First-principles data

## Ti12InSn3 intermetallic in Pmmm, neutral titanium monovacancy (V_Ti) (site 3 of 5), periodic cell with 32 atoms
DFT-r2SCAN results
density of states N(E) averaged over approximately E_F ± 0.4 eV: 1.379 states/eV per atom